| compound | symmetry | functional | remark | formation energy from the elements [eV/atom] |
|---|---|---|---|---|
| CsHgBrCl2 | #11 | PBEsol+D3(BJ) | doubtful: it includes the strain energy of another functional's geometry | -1.29 |
| La3Y3In3Mg2Al | Imm2 | MACE-MPA-0 (machine-learned potential) | - | -0.39 |
| MgBi2HfO6 | #146 | LDA | doubtful: it includes the strain energy of another functional's geometry | -2.56 |
| Ag2CS3 | #11 | r²SCAN | - | 0.07 |
| W3Mn | #65 | HSE06 | doubtful | 0.20 |
| Hf2ZrS4Te2 | P3m1 | r2SCAN+D3(BJ) | - | -1.58 |
| Fe2Pt3Ni | #12 | PBEsol | - | -0.18 |
| Fe5Ru | C2/m | optB86b-vdW | doubtful: it includes the strain energy of another functional's geometry | 0.07 |